{"formula": "Ba3Pt2Ga2", "sg": "Immm", "xc": "r2SCAN", "CIE L*": 74, "CIELAB a*": 0.00, "b* coordinate in CIELAB colour space": 2, "chroma in the CIE L*a*b* colour space": 2}
{"formula": "Ga₄Co₉La", "sg": "#140", "xc": "r2SCAN", "electric field gradient Vzz at La [×10²¹ V/m²]": -4.02, "electric field gradient asymmetry η at the lanthanum nucleus": 0.00, "absolute value of eQV_zz/h at the lanthanum nucleus [MHz]": 20.0, "highest-frequency La NQR line [MHz]": 4.29, "electric field gradient Vzz at Ga [×10²¹ V/m²]": -4.92, "electric field gradient asymmetry η at the gallium nucleus": 0.35}
{"formula": "Ir₄NiCr₃", "sg": "#139", "xc": "r2SCAN", "average net Bader charge per Cr atom [e]": 0.99, "average net Bader charge per Ni atom [e]": 0.14, "average net Bader charge per Ir atom [e]": -0.78}
{"formula": "Ca5Bi3", "sg": "P63/mcm", "xc": "r2SCAN+rVV10", "average net Bader charge per Ca atom [e]": 1.30, "average net Bader charge per Bi atom [e]": -2.12}
{"formula": "LiAlP2Se6", "sg": "C2", "xc": "r2SCAN+rVV10", "density-of-states mass md* for holes [m_0]": 3.2, "hole effective density of states (Nv) at 300 K [cm⁻³]": 1.4e+20, "energy separation ΔE to the next valence band [eV]": 0.14}
{"formula": "Ag₂Mg₂Ba", "sg": "#139", "xc": "r2SCAN", "remark": "metallic, and in good metals electrons carry most of the heat", "K/μ": 2.68, "vl [km s⁻¹]": 3.39, "sound velocity vT (shear mode) [km s⁻¹]": 1.69, "average acoustic velocity [km s⁻¹]": 1.90, "ΘD [K]": 189, "amorphous limit of the lattice thermal conductivity [W/m·K]": 0.42}
{"formula": "PdSc₂O", "sg": "#12", "xc": "r2SCAN", "Sc 3d PDOS at EF (states/eV/Sc atom)": 0.72, "Pd 4d PDOS at EF (states/eV/Pd atom)": 0.081, "O 2p PDOS at EF (states/eV/O atom)": 0.050}
{"formula": "PuHg₂CsBr₈", "sg": "#2", "xc": "r2SCAN+rVV10", "me* (4° from [011̄]) [m_0]": 8.0, "electron mass 23° off the a-axis [m_0]": 17, "me* (16° from [11̄1̄]) [m_0]": 26}
{"formula": "SnAuCu₄", "sg": "#216", "xc": "r2SCAN", "N(EF) with SOC [per eV per atom]": 0.37}
{"formula": "Hf6PdIn2", "sg": "P-62m", "xc": "r2SCAN", "resistivity–mean free path product along the worst axis [×10⁻¹⁶ Ω m²]": 59.3}
{"formula": "Gd₂Cs₃Cl₉", "sg": "#164", "xc": "r2SCAN+rVV10", "electron density-of-states effective mass [m_0]": 35, "electron effective density of states (Nc) at 300 K [cm⁻³]": 5.2e+21, "energy of the next same-spin conduction band above the lowest conduction band [eV]": 0.04, "hole effective mass [m_0]": 2.8, "density-of-states mass md* for holes [m_0]": 7.7, "hole effective density of states (Nv) at 300 K [cm⁻³]": 5.3e+20}
{"formula": "cobalt triphosphide skutterudite", "xc": "HSE06 + SOC", "average electron effective mass [m_0]": 0.47}
{"formula": "Hf2NbCo", "sg": "P4/mmm", "xc": "r2SCAN", "magnetization M [μB/atom]": 0.2}
{"formula": "C14 Be₂Cr", "xc": "r2SCAN", "C11 [GPa]": 343, "C12 [GPa]": 5.5, "C13 [GPa]": 18.4, "C33 [GPa]": 337, "C44 [GPa]": 172}
{"formula": "Na2ThUN4", "sg": "P2/m", "xc": "r2SCAN shifted to the HSE06 gap", "long-wavelength refractive index": 2.50, "ε_inf": 6.25, "refractive index at 589 nm": 2.69, "Δn (long-wavelength limit)": 0.497, "birefringence value (Δn) at λ = 589 nm": 0.594, "energy at which direct absorption first reaches 1 per micrometre [eV]": 2.69}
{"formula": "GaNi₆Ge", "sg": "#123", "xc": "r2SCAN", "imaginary part of the interband dielectric function at 3 eV": 8.7, "imaginary part of the interband dielectric function at 5 eV": 7.8}